Calculated properties

amorphous InGaZnO4 cooled from the melt at 270 K/ps, In atom (bonded to 5 O; 2.80 Å from the defect) at interstitial H (charge -1; as H on metal; nearest metals In at 1.8 Å, In at 2.8 Å, Zn at 3.1 Å, Ga at 3.1 Å and Zn at 3.3 Å) / DFT (r2SCAN) (remark: not checked against measurements; a learned potential made the glass; usually not the lowest form at this charge; without the cell's charged background, about 0.2 eV higher per unit of positive charge; with the core hole its sign may differ) / initial-state In 1s core-level shift (CLS) from the mean In binding energy in the defect-free film 0.41 eV / initial-state In 1s core-level shift (CLS) from the same atom's binding energy in the pristine structure 0.11 eV